DFT results

With GGA-PBEsol, we obtain for Ge1 Hg1 N2 (P3m1) a density ρ of 9.110 g/cc, a mean nearest-neighbor separation of 1.943 angstrom, an a-axis length of 3.272 angstrom, a c-axis length of 5.923 angstrom and a mean bond length between the Hg site and its 4 nearest neighbours of 2.243 angstrom. Calculations on strontium tantalum niobium oxide (SrTaNb2O6) (Amm2) with GGA-PBE yield a N(E) within ~0.2 eV of EF of 0.338 states/eV per atom. Calculations on silver indium aluminum oxide (Ag2InAlO4) (P1) with GGA-PBE yield a total energy with respect to the C2/m-ordered phase of -6.521 meV atom⁻¹. With B3PW91, we obtain for Li3As (P63/mmc) a calculated minimum direct band gap of 3.247 eV.